low-density non-crystalline InGaZnO4 (mass density 5.53 g/cm³), O atom (bonded to 2 Ga and 1 Zn; 2.98 Å from the defect) at interstitial H (charge -1; as a hydroxyl; nearest metals Zn at 2.4 Å, Zn at 2.5 Å, Zn at 2.6 Å, In at 3.3 Å and Ga at 3.4 Å)
functional: r²SCAN
remark: such values missed their lab check; a learned potential made the glass; it may ionize in a larger cell; metals trap two of the electrons, and in HSE06 such forms are almost never as stable as charge +1; includes a lasting rearrangement of the glass
oxygen-17 quadrupolar coupling C_Q: 4.61 MHz
EFG asymmetry parameter η: 0.31